Computed values

Calculations on a free-standing 4.95 nm thick (111) film of Cu (Fm-3m) (24 atomic layers, 300 K, current along [10-1], by projection on atomic spheres) with DFT-r2SCAN yield a G_surf/G_total (ballistic, surface states having over 75% of their weight within 5 Å of the surface) of 0.0 %. Calculations on a surface Zn atom (bonded to 3 O, and to Cl of the adsorbate; 1.7 Å below the adsorbate-free surface's top heavy atom) beside intact adsorbed GaCl3 on pristine am-InGaZnO4 surface (at a coverage of 0.86/nm²) with r2SCAN on r2SCAN+rVV10 geometries (remark: one small patch, and a learned potential made the glass; partly dissociated, with a bond stretched by over 18%) yield a Q_Bader of Zn (ground state) of 1.25 e and a net Bader charge of the core-ionized zinc atom, core-hole charge included of 1.83 e.